Within DFT-r2SCAN, KBaScF6 in P-31c is found to have a formation energy of -3.95 eV per atom. Within r2SCAN+rVV10, cubic FeSn3Te in Pm-3m is found to have a formation energy of 0.07 eV per atom. Within DFT-r2SCAN, Mg6CuGa in I4/mmm is found to have a formation energy of -0.03 eV per atom. orthorhombic LaEuGa3O7 in Cmm2 was studied in DFT-r2SCAN, where its formation energy equals -2.66 eV per atom. monoclinic AgZnAl4 in C2/m was studied in DFT-r2SCAN, where its formation energy equals 0.01 eV per atom. monoclinic YSc2ZrS4 in P2/m was studied in DFT-r2SCAN, where its formation energy equals -2.00 eV per atom. YScTe2 in P-3m1 was studied in r2SCAN+rVV10, where its formation energy equals -1.46 eV per atom. Ca2Ag4Al5 in Immm was studied in DFT-r2SCAN, where its formation energy equals -0.24 eV per atom. trigonal SrInAlF6 in P312 was studied in DFT-r2SCAN, where its formation energy equals -3.44 eV per atom. monoclinic TlCuF5 in C2/c was studied in r2SCAN+U, where its formation energy equals -1.92 eV per atom. Within DFT-r2SCAN, orthorhombic ZrTaMo in Imma is found to have a formation energy of -0.10 eV per atom. orthorhombic Gd2MnN3 in Immm was studied in DFT-r2SCAN, where its formation energy equals -1.39 eV per atom.